DFT results

Crystal, Theory, Remark, Result
amorphous Ge35Te50Se15, r²SCAN+rVV10, a learned potential made the glass, density 5.20 g/cm³
melt-quenched amorphous Hf0.57Al0.43O1.276N0.339, r²SCAN+rVV10, a learned potential made the glass, electronic dielectric constant 4.29; static dielectric constant 17.7
melt-quenched amorphous Ge11As6Sb12Te71, r²SCAN+rVV10, a learned potential made the glass, harmonic heat capacity (100 K) 0.175 J/(g K); harmonic heat capacity (150 K) 0.193 J/(g K); harmonic heat capacity (200 K) 0.201 J/(g K); harmonic heat capacity (250 K) 0.205 J/(g K); harmonic heat capacity (300 K) 0.207 J/(g K); harmonic heat capacity (400 K) 0.209 J/(g K)
a-Co68Nb18Hf14, DFT (r2SCAN), a learned potential made the glass; some cells are partly ordered, harmonic heat capacity (100 K) 0.190 J/(g K); harmonic heat capacity (150 K) 0.242 J/(g K); harmonic heat capacity (200 K) 0.266 J/(g K); harmonic heat capacity (250 K) 0.279 J/(g K); harmonic heat capacity (300 K) 0.286 J/(g K); harmonic heat capacity (400 K) 0.294 J/(g K)